| Crystal | Symmetry | Theory | Result |
|---|---|---|---|
| orthorhombic Cu$_2$RbI$_3$ | Cmcm | r2SCAN+rVV10, an upper bound | depth of the polar well 0.0 meV per atom; barrier to reversing the polarisation 0.0 meV per atom |
| orthorhombic Li$_2$RbI$_2$Br | Imm2 | r2SCAN+rVV10, an upper bound | depth of the polar well 14.5 meV per atom; barrier to reversing the polarisation 15.2 meV per atom |
| cubic perovskite TiSrO$_3$ | - | r2SCAN, an upper bound | depth of the polar well 0.0 meV per atom; barrier to reversing the polarisation 0.0 meV per atom |
| monoclinic TiZnBi$_2$O$_6$ | Pc | r2SCAN, an upper bound | depth of the polar well 33.0 meV per atom; barrier to reversing the polarisation 103.5 meV per atom |
| CaZn3O4 | Pmn21 | r2SCAN, an upper bound | depth of the polar well 53.9 meV per atom; barrier to reversing the polarisation 53.9 meV per atom |
| RbTiF5 | Imma, No. 74 | r2SCAN, an upper bound | depth of the polar well 0.0 meV per atom; barrier to reversing the polarisation 0.0 meV per atom |
| monoclinic Ge$_5$P$_{12}$Se$_5$ | Pm | r2SCAN+rVV10, an upper bound | depth of the polar well 24.7 meV per atom; barrier to reversing the polarisation 27.9 meV per atom |
| monoclinic Bi$_2$Ge$_3$Se$_6$ | Cm | r2SCAN+D4, an upper bound | depth of the polar well 10.5 meV per atom; barrier to reversing the polarisation 14.0 meV per atom |
| monoclinic Ge$_3$P$_7$Se$_3$ | P2$_1$ | r2SCAN+rVV10, an upper bound | depth of the polar well 23.2 meV per atom |
| LiNbO3-type TiMnO$_3$ | - | r2SCAN+U, an upper bound | depth of the polar well 40.1 meV per atom; barrier to reversing the polarisation 40.1 meV per atom |
| orthorhombic ZnCdO$_2$ | Pmn2$_1$ | r2SCAN, an upper bound | depth of the polar well 22.2 meV per atom; barrier to reversing the polarisation 22.2 meV per atom |
| orthorhombic MnZnO$_2$ | Pmn2$_1$ | r2SCAN, an upper bound | depth of the polar well 35.3 meV per atom; barrier to reversing the polarisation 36.5 meV per atom |
| rhombohedral MoO$_3$ | R3c | r2SCAN+U, an upper bound | depth of the polar well 86.6 meV per atom; barrier to reversing the polarisation 86.6 meV per atom |
| ilmenite-type ZnTiO3 | R-3 | r2SCAN, an upper bound | depth of the polar well 0.0 meV per atom; barrier to reversing the polarisation 0.0 meV per atom |